DFT results

compound & symmetry & case & method & remark & surface energy [J/m²] \\
\hline
Zr4Ru2In5 & P2/m & (10-1) surface & DFT (r2SCAN) & - & 1.13 \\
CsSbI$_{4}$ & C2/c & (22$\bar{1}$) face & r2SCAN+rVV10 & - & 0.16 \\
A15 Mo$_{3}$Sn & Pm$\bar{3}$n & (110) face & r2SCAN+rVV10 & - & 2.68 \\
Ti$_{5}$Sn$_{3}$ intermetallic & P6$_{3}$/mcm & (10$\bar{1}$1) face & DFT (r2SCAN) & perhaps lowered by a distortion & 1.67 \\